{"formula": "Cs4ScNp3S8", "sg": "R-3m", "xc": "r²SCAN+rVV10 shifted to the HSE06 gap", "static index of refraction (electronic only)": 2.48, "electronic part of the relative permittivity (εel)": 6.14, "index of refraction at 589 nm": 2.65, "long-wavelength refractive-index anisotropy": 0.419, "birefringence at 589 nm": 0.543, "direct absorption edge (α = 1 μm⁻¹) [eV]": 1.14}
{"formula": "C8H22Br2Si3", "sg": "C2/c", "xc": "r²SCAN+rVV10 shifted to the HSE06 gap", "static index of refraction (electronic only)": 1.70, "electronic part of the relative permittivity (εel)": 2.88, "index of refraction at 589 nm": 1.73, "long-wavelength refractive-index anisotropy": 0.097, "birefringence at 589 nm": 0.107, "Abbe's number": 35}